DFT results

[optB88-vdW] TiNbN2 (space group P-6m2), +2% uniaxial strain along [0001]: calculated band gap Eg = 0.00 eV
[PBEsol] Ti₅NbN₆ (space group P3̄m1, trigonal), +2.25% strain along the [11̄00] axis, no transverse cell relaxation: calculated band gap Eg = 0.00 eV